Calculated properties

Within r2SCAN, ordered YAl0.5Ga0.5O3 [R3, no. 146] is found to have a Debye temperature from elastic constants of 587.2 K.
ordered Cs0.5Rb0.5CdBr3 [Fm-3m, no. 225] was studied in PBEsol, where its Debye temperature from elastic constants equals 174.5 K.
Within PET-MAD-S 1.6 (machine-learned potential), MgZnH3F [Cm, no. 8] is found to have a Debye temperature from elastic constants of 480.5 K.
Within PBEsol, MgTa2O6 [Amm2] is found to have a Debye temperature from elastic constants of 236.6 K.
Within PBEsol, ordered In0.75Ga0.25Sb [P-43m, no. 215] (remark: doubtful: the k-mesh, or the interpolation on it, may be too coarse) is found to have a Debye temperature from elastic constants of 168.1 K.
Within PBEsol, GaAlNP [Pmn21] is found to have a Debye temperature from elastic constants of 512.2 K.
ordered K0.5Na0.5Li3PbO4 [P1, no. 1] was studied in MACE-MPA-0 (machine-learned potential), where its Debye temperature from elastic constants equals 352.5 K.
Zr2Ti3MoN6 [Cm, no. 8] was studied in PET-OMat-S (machine-learned potential), where its Debye temperature from elastic constants equals 659.8 K.
RuWO5 [Amm2, no. 38] was studied in PBEsol, where its Debye temperature from elastic constants equals 525.5 K.
ordered AgBr0.25Cl0.75 [Pm-3m, no. 221] was studied in GFN1-xTB (tight binding), where its Debye temperature from elastic constants equals 146.7 K.
Within PET-OMat-S (machine-learned potential), ordered Mo0.75W0.25O3 [P1, no. 1] is found to have a Debye temperature from elastic constants of 349.9 K.
Ge4TeS3 [Pm-3m] was studied in PBE, where its Debye temperature from elastic constants equals 355.4 K.